First-principles data

At the r2SCAN with HSE06 band edges level, the Vac_Ga defect in monoclinic Ga₄TiO₈ (C2/m, #12) (site 4i at 0.46 0 0.29) shows a 300 K emission peak width (FWHM) for capture of a CBM electron by the -2 charge state of 0.70 eV.